Simulation summary

P<sub>5</sub>ScY<sub>4</sub> [#87] by vdW-DF2 → density of states within about 0.2 eV of the Fermi level 0.099 states/eV per atom
Mg<sub>5</sub>Pd<sub>4</sub>Pt [#123] by mBEEF (remark: doubtful) → density of states within about 0.2 eV of the Fermi level 0.236 states/eV per atom